Simulation summary

Zr3Pt2AuAl3 (space group No. 189) was studied in r2SCAN meta-GGA, where its CIE L* equals 79, its color coordinate a* equals -1, its CIELAB yellow-blue coordinate b* equals -1 and its CIELAB chroma equals 2. Sn2Sb (space group No. 139) was studied in r²SCAN+rVV10, where its CIE L* equals 92, its color coordinate a* equals -1, its CIELAB yellow-blue coordinate b* equals -2 and its CIELAB chroma equals 2. Ta2GeC (space group No. 194) was studied in r2SCAN meta-GGA, where its CIE L* equals 77, its color coordinate a* equals 2, its CIELAB yellow-blue coordinate b* equals 2 and its CIELAB chroma equals 2. ZnGa5O8 (space group No. 216) was studied in r2SCAN meta-GGA, where its CIE L* equals 20, its color coordinate a* equals 30, its CIELAB yellow-blue coordinate b* equals -6 and its CIELAB chroma equals 30. SrAu2Sb (space group Cmcm) was studied in r2SCAN meta-GGA, where its CIE L* equals 76, its color coordinate a* equals -2, its CIELAB yellow-blue coordinate b* equals -5 and its CIELAB chroma equals 5. Within r2SCAN meta-GGA, Sc3Ni2 (space group No. 148) is found to have a CIE L* of 79, a color coordinate a* of -1, a CIELAB yellow-blue coordinate b* of 5 and a CIELAB chroma of 5. Within r2SCAN meta-GGA, Rh5SnSi (space group No. 123) is found to have a CIE L* of 81, a color coordinate a* of 4, a CIELAB yellow-blue coordinate b* of -2 and a CIELAB chroma of 5. CaZr5N6 (space group No. 12) was studied in r2SCAN meta-GGA, where its CIE L* equals 90, its color coordinate a* equals -13, its CIELAB yellow-blue coordinate b* equals 73 and its CIELAB chroma equals 74. ZrCu2Zn10 (space group No. 69) was studied in r2SCAN meta-GGA, where its CIE L* equals 78, its color coordinate a* equals 2, its CIELAB yellow-blue coordinate b* equals 0.00 and its CIELAB chroma equals 2. Ca3AuSn3Bi2 (space group P-62m) was studied in r²SCAN+rVV10, where its CIE L* equals 77, its color coordinate a* equals -4, its CIELAB yellow-blue coordinate b* equals -7 and its CIELAB chroma equals 8. Within r2SCAN meta-GGA, PdZn2In (space group No. 194) is found to have a CIE L* of 85, a color coordinate a* of -4, a CIELAB yellow-blue coordinate b* of -2 and a CIELAB chroma of 4. Ca2RhAg (space group Fm-3m) was studied in r2SCAN meta-GGA, where its CIE L* equals 85, its color coordinate a* equals -4, its CIELAB yellow-blue coordinate b* equals 4 and its CIELAB chroma equals 6.